DFT results

- isolated HfO<sub>2</sub>(011) slab of 3 cation layers cleaved from the bulk polar orthorhombic Pmn21 phase, orientation given for a 3.4 × 5.1 × 3.8 Å bulk cell, uncapped, face labels follow the film's initial, as-cut polarization: r2SCAN+rVV10 (remark: not checked against measurements; the film left that phase as it relaxed, and what it became depends on the search) cation sublattice layer spacing L1–L2 (L1 at the positive face of the polarization P) 3.161 angstrom, cation sublattice layer spacing L2–L3 (L1 at the positive face of the polarization P) 3.161 angstrom
- gas-phase reaction CH3N(CH3)CH2C(CH3)O → CH3C(CH2)O + N(CH3)2: a collision-limit estimate on PBE0-D3(BJ) with Lindemann falloff (remark: not checked against measurements) log10 of an upper bound on the rate constant in s⁻¹ at 300 °C, in 100 Pa of N<sub>2</sub> -5.8
- substitutional Hf at the Co site 0.9 Å below the Co/Si-terminated CoSi(100) surface: RPBE on rescaled rev-vdW-DF2 geometries (remark: the same calculation in rev-vdW-DF2 missed its lab check on pure metals; the clean slab may be magnetic) substitution energy of Hf for Co relative to solid Hf and ferromagnetic bulk Co 0.13 eV
- H/Si(110) surface, H-covered everywhere but the reaction site, reaction PH3(g) → PH2* + H* (dissociative adsorption) at two bonded surface atoms (bare Ge and bare Ge), periodic surface cell, 1.25 nm²: transition-state theory on r2SCAN+rVV10 (remark: this method missed its lab check on barriers) log10 of the reaction rate per free site in s⁻¹ from the gas at 1 Torr and 400 °C 2.9, log10 of the reaction rate per free site in s⁻¹ from the gas at 1 Torr and 600 °C 2.8, log10 of the reaction rate per free site in s⁻¹ from the gas at 1 Torr and 800 °C 2.7, log10 of the reaction rate per free site in s⁻¹ from the gas at 1 Torr and 1000 °C 2.7, log₁₀ of the first-order rate constant for reaction from the adsorbed state, in s⁻¹, at 400 °C 7.3, log₁₀ of the first-order rate constant for reaction from the adsorbed state, in s⁻¹, at 600 °C 8.4
- the gas-phase reaction W(NEt2)6 + H2O → W(NEt2)5(OH) + HNEt2: r2SCAN-D4//PBE0-D3(BJ) (remark: not checked against measurements) reaction enthalpy at 298 K -85.1 kJ mol⁻¹
- 3C-SiC, point defect Cr<sub>C</sub>, charge state +1, 3 unpaired electrons, off-site Cr resembling a vacancy-interstitial pair, free-carrier scattering neglected, defect concentration 1 × 10²⁰ cm⁻³: PBEsol (partly with r2SCAN force constants) + T-matrix and Boltzmann transport (remark: the same calculation in r2SCAN missed its lab check on dopants that give free carriers; the defect's scattering is probably a little low; leaves out scattering by the defect's spin or reorientation) mean phonon-defect scattering rate τ⁻¹ at 2 THz from the force-constant perturbation V<sub>K</sub> alone 2.2 ns⁻¹, mean phonon-defect scattering rate τ⁻¹ at 3 THz from the force-constant perturbation V<sub>K</sub> alone 42 ns⁻¹, mean phonon-defect scattering rate τ⁻¹ at 4 THz from the force-constant perturbation V<sub>K</sub> alone 230 ns⁻¹, mean phonon-defect scattering rate τ⁻¹ at 6 THz from the force-constant perturbation V<sub>K</sub> alone 94 ns⁻¹, mean phonon-defect scattering rate τ⁻¹ at 8 THz from the force-constant perturbation V<sub>K</sub> alone 180 ns⁻¹, mean phonon-defect scattering rate τ⁻¹ at 12 THz from the force-constant perturbation V<sub>K</sub> alone 160 ns⁻¹
- Si-O bond hydrolysis (Hf silicate cluster: Si(OH)<sub>3</sub>-OHf(OH)<sub>3</sub>, acid: H<sub>3</sub>O⁺, solvent: water), 1 M etchant, 3 more waters treated explicitly, associative channel: r2SCAN-D4/SMD//B3LYP-D4 (remark: this method missed its lab check; includes the metal's uptake of water; the metal may hold too few waters; forms with a further bridge, which can be much lower, were left out) ΔG of the product complex vs. separated reactants (25 °C) -37.6 kJ mol⁻¹
- Al(N(CH<sub>3</sub>)<sub>2</sub>)2F/IrAl(110) (Al/Ir termination): rev-vdW-DF2 smallest bond length between Al of the adsorbate and Ir of the surface 2.47 angstrom, shortest Al_ads–Al_surf distance 2.93 angstrom, smallest bond length between N of the adsorbate and Al of the surface 2.03 angstrom, length of the Al–N bond in the adsorbed state 1.98 angstrom, maximum C-N bond length within the adsorbate 1.49 angstrom, length of the Al–F bond in the adsorbed state 1.69 angstrom
- amorphous In-Ga-Zn-O (In:Ga:Zn = 5:1:6), H atom (neighbours Zn at 1.72 Å (which has 3 O), Zn at 1.79 Å (3 O); nearest O at 2.58 and 2.65 Å) with the most spin in its sphere at interstitial H (charge 0; as H on metal; nearest metals Zn at 1.7 Å, Zn at 1.8 Å, Ga at 2.9 Å, In at 3.0 Å and Zn at 3.1 Å): LAK on r2SCAN geometries (remark: a learned potential made the glass; the structure isn't a minimum in HSE06; this form is never the stable one in HSE06) isotropic hyperfine coupling a<sub>iso</sub>(¹H) 440 MHz, weakest principal hyperfine coupling to the hydrogen-1 nucleus 439 MHz, ¹H HFCC (intermediate-magnitude principal component) 441 MHz, largest-magnitude principal value of the ¹H hyperfine tensor 441 MHz
- gas-phase ion-pair formation e⁻ + InHMeCl → InHCl⁺ + CH3⁻ + e⁻: r2SCAN-D4//ωB97X-D3(BJ) (remark: not checked against measurements) thermochemical reaction threshold ΔE(0 K) 10.05 eV
- appearance of F⁺ from gaseous SnFBr<sub>3</sub> under electron impact (co-products: SnBr<sub>3</sub> + 2 e⁻): ωB97M-V//ωB97X-D3(BJ) (remark: not checked against measurements) thermochemical reaction threshold ΔE(0 K) 21.97 eV
- O* on Rh(211): rev-vdW-DF2 (remark: this method missed its lab check) formation energy ΔE<sub>f</sub> with respect to gaseous H<sub>2</sub>O and H<sub>2</sub> 0.09 eV
- wurtzite Al0.67Sc0.33N with B on 8.33% of the cation sites, (0001) film at -2% biaxial strain, one quasi-random Al28Sc16B4N48 cell, uniform polarization reversal through the layered hexagonal structure: r2SCAN meta-GGA (remark: not checked against measurements) switching barrier E<sub>b</sub> 306.7 meV per formula unit, energy of the switched state relative to the initial state, with the dopant sites unchanged 16.0 meV per formula unit
- N occupying the oxygen site in amorphous 3:1:1 In-Ga-Zn oxide, in place of an O atom that was bonded to Zn at 2.00 and 2.06 Å and In at 2.12 and 2.21 Å, Fermi level at the bottom of the conduction band, with 1/2 N<sub>2</sub> and 1/2 O<sub>2</sub> as references: r2SCAN meta-GGA (remark: a learned potential made the glass; not checked against measurements, and a related check on crystals missed; a single hole may be bound too weakly; one site in one model) energy of formation for charge state 0 4.70 eV
- Ta (Im-3m, cubic), oxygen hopping between interstitial positions: r2SCAN + harmonic transition-state theory (remark: this method missed its lab check on diffusivities) log₁₀ D (D in m²/s) at 100 °C -21.0, log₁₀ D (D in m²/s) at 400 °C -14.7, log₁₀ D (D in m²/s) at 800 °C -11.7, Arrhenius activation energy E<sub>a</sub> of diffusion at 400 °C 1.05 eV, common logarithm of the diffusion frequency factor D₀ in m²/s at 400 °C -6.8
- InGaZnO<sub>4</sub> (indium gallium zinc oxide) (P2/m, monoclinic), point defect N<sub>O</sub>, ordered cation arrangement, at the O site with 2 Ga and 2 Zn nearest neighbours, mean distance 1.99 Å, net magnetization 1 μB in charge state +2 and 2 μB in charge state +1, metastable structure in charge state +1: HSE06 hybrid DFT (remark: one charge is never the lowest (negative U); one charge would lose its carrier to a band; from an extrapolated curve; such values missed their lab check) reorganisation energy λ for q = +1, starting at the q = +2 equilibrium geometry 0.83 eV, S (q = +1, from the q = +2 geometry) 37
- the aqueous cleavage of the Y-O bond of YCl2(H2O)-OY(OH)2(H2O) (a cluster model of Y2O3) by HF2⁻, 3 further explicit waters, etchant at 1 mol/L, a path on which the metal first binds the new group: LC-ωPBE-D3(BJ)/SMD//B3LYP-D4 (remark: this method missed its lab check; includes the metal's uptake of water; the metal may hold too few waters; forms with a further bridge, which can be much lower, were left out) ΔG(separated reactants → reactant complex) at 25 °C -100.2 kJ mol⁻¹, G(TS1) − G(separated reactants) for Y–F formation at 25 °C -82.7 kJ mol⁻¹, G(first intermediate) − G(separated reactants) at 25 °C (intermediate with the bond intact and a new non-water group on the metal) -134.7 kJ mol⁻¹, ΔG<sub>TS2</sub> relative to the free reactants (Y-F bond forming, T = 25 °C) -98.6 kJ mol⁻¹, G<sub>rel</sub> of intermediate 2 after coordination of a new non-water ligand to the metal and before bond cleavage (25 °C, reference: separated reactants) -158.0 kJ mol⁻¹, ΔG(TS3, 2 H transfers) vs. separated reactants at 25 °C -127.1 kJ mol⁻¹
- product complex for the gas-phase ligand-exchange reaction IrCl₃ + Al(CH₃)₃ → Ir(CH₃)Cl₂ + Al(CH₃)₂Cl, total spin 1: ωB97X-D3(BJ) Mayer bond order (MBO) of the additional Cl–Al bond linking the reactants 0.94, sum of Hirshfeld charges on the atoms of the first reactant -0.21 e, total spin population on the atoms of the first reactant 1.89
- interstitial C at the coincidence interface of C54 TiSi2(001) with Ru(0001), interface of 1:3 surface cells with one solute atom in each 0.79 nm², lattices rotated 29.9° relative to each other, Ru strain components 2% and 1.4%, shortest cell edge a and longest c: r2SCAN meta-GGA (remark: this method missed its lab check; an idealized interface, with no sites tried inside the Ru; the conductor would break within itself first) Δ(2γ_int) per solute atom in the Rice-Wang model, solute on the Ru fracture surface (negative = embrittling) -1.36 eV, ΔW<sub>sep</sub> per unit area, solute staying with the Ru slab on separation -0.28 J/m2
- gaseous GaH3(SMe2), name: (dimethyl sulfide)trihydridogallium: ωB97M-V without VV10//ωB97X-D3(BJ) (remark: not checked against measurements) mean static electronic polarizability volume α′ 12.4 Å³
- cubic Y2O3 (Ia-3), vacancy of O next to a vacancy of O, in its lowest form at each charge: HSE06 hybrid DFT (remark: not checked against measurements) hydrostatic strain-induced shift in formation energy for charge state q = 0 at ΔV/V = -1.5% 25 meV, hydrostatic strain-induced shift in formation energy for charge state q = 0 at ΔV/V = +1.5% -35 meV, strain-induced change in formation energy of the defect in charge state 0, most favourable orientation, (001) biaxial strain of -2% -16 meV, strain-induced change in formation energy of the defect in charge state 0, most favourable orientation, (001) biaxial strain of +2% -112 meV, strain-induced shift in formation energy for the lowest-energy defect orientation, uniaxial stress along [110], -1% strain, q = 0 2 meV, strain-induced shift in formation energy for the lowest-energy defect orientation, uniaxial stress along [110], +1% strain, q = 0 -18 meV
- Si(100)-(2×1), with one NH2 and one H on each dimer, and every NH2 on the same side of the row, Hf atom (in Cl3Hf; bonded to 3 Cl, and to 2 N of the surface) of the adsorbed product of the step N-H* + HfCl4 → N-HfCl3* + HCl, coverage 0.85 per nm²: PBEsol ΔSCF on r2SCAN+rVV10 geometries (remark: its lab check passed, but had no case like this; its calibration, in a metal, may not carry over; the product may have lower forms; less sure, as electrons probably drifted into a level that the hole pulls down; less sure for a transition metal in a compound) E<sub>B</sub>(Hf 4f7/2) (adsorbate-free surface E<sub>vac</sub> = 0, calibrated to one experimental line) 20.38 eV
- H(ads) on Ru(0001) predosed with O to 3.9 atoms per nm², cell cross-section 1.02 nm^2: rev-vdW-DF2 smallest bond length between H of the adsorbate and Ru of the surface 1.88 angstrom
- β-Si<sub>3</sub>N<sub>4</sub>(0001) with 6.0 × 10¹⁴ cm⁻² OH and 6.0 × 10¹⁴ cm⁻² NH, tetrakis(tert-butoxo)hafnium adsorbed, lateral cell area 1.50 nm², under 10 Pa of gas: transition-state theory on r2SCAN+rVV10 (remark: not checked against measurements; the slab has a lower form) log10(equilibrium coverage) of the molecularly adsorbed species at 250 °C, as a fraction of sites and with reactions neglected -7.8
- cyclo[CH(SiCl)CHCHCHCH] adsorbed on Si-terminated ZrSi2(021) (axes c < a < b): rev-vdW-DF2 adsorbate net charge from Bader charge analysis -1.20 e, Δφ on adsorption at 0.92 nm² per adsorbate -0.50 eV, wavenumber of the stiffest harmonic adsorbate mode 3111 1/cm
- a free-standing (001) film of 8 cation layers cut from monoclinic (P21/c) Hf0.5Zr0.5O2, Hf and Zr in alternate planes, in-plane lattice relaxed, with areas as cut, bare: LDA on r2SCAN+rVV10 geometries (remark: not checked against measurements) specific surface energy (mean of both faces) 1.73 J/m2, energy with respect to the bulk monoclinic (P21/c) phase 359.9 meV per cation, energy of the parent bulk crystal relative to the bulk monoclinic (P21/c) phase 0.3 meV per cation, size of the vacuum-level shift from one face to the other 0.16 eV
- α-cristobalite SiO2(101) with 4.9 single silanols per nm², after replacing 3.7 OH per nm² by Cl, 1.63 nm² cell: HSE06//r2SCAN+rVV10 valence band maximum of the slab relative to vacuum -9.24 eV, conduction band edge position of the slab vs. vacuum -1.51 eV
- CoSi<sub>2</sub> (cobalt silicide), open [11-2] step on the (111) surface, fluorite phase, average over 6-coordinate Si atoms (bond cutoff 2.76 Å) on the unreconstructed (132) vicinal surface, steps one trilayer high, 7.5 Å wide terraces capped by a full Si–Co–Si trilayer, edge termination favoured by PBEsol at midpoint chemical potentials, Si-rich by 1 atom per repeat compared with crystal and terraces, with minimum coordination 5 at Si: DFT (PBEsol) z − z<sub>bulk</sub> (z along the outward normal of the vicinal surface) -0.12 angstrom, average relative bond-length change Δd/d<sub>bulk</sub> -2.2 %
- dissociative electron attachment to gas-phase ReO<sub>3</sub>(OH) yielding O⁻ and ReO<sub>2</sub>(OH): r2SCAN-D4//ωB97X-D3(BJ) (remark: not checked against measurements) thermochemical reaction threshold ΔE(0 K) 4.87 eV
- monoclinic Mo<sub>4</sub>O<sub>11</sub>: rev-vdW-DF2 (remark: has imaginary modes; its phonons are doubtful) maximum phonon frequency without LO-TO splitting 957 1/cm, E<sub>ZPE</sub> 0.071 eV atom⁻¹, vibrational contribution to the molar entropy at 298 K, per mole of formula units 289.8 J/(mol K)
- gas-phase reaction SnMe3(OEt) → SnHMe3 + MeCHO: CCSD(T)//PBE0-D3(BJ) (remark: not checked against measurements) reaction enthalpy at 298 K 96.3 kJ mol⁻¹
- an isolated pair of neutral F and Ba atoms, lowest electronic state found, classical scattering by the repulsive part of the potential, Ba striking F at rest, by laboratory energy: scalar-relativistic r2SCAN (remark: not checked against measurements) nuclear stopping cross section at 823 eV 564 eV Å², nuclear stopping cross section at 2469 eV 1060 eV Å², nuclear stopping cross section at 8228 eV 1760 eV Å², nuclear stopping cross section at 24685 eV 2450 eV Å²